Calculated properties

At the GGA-PBE level, a (110) film of InSb (about 12 Å thick, with P for the outermost Sb) shows a mean distance to the nearest neighbour of 2.722 Å, a height between the outermost atoms of 9.147 Å and a distance from a replaced site to the nearest atom of the rest of the film of 2.585 Å.
According to PBE+D3(BJ), a 2D form of Bi2Te2S (R3m, rhombohedral) (3 ML) has a mean distance to the nearest neighbour of 2.973 Å, a height between the outermost atoms of 26.85 Å and a mean spacing of the layers of 9.784 Å.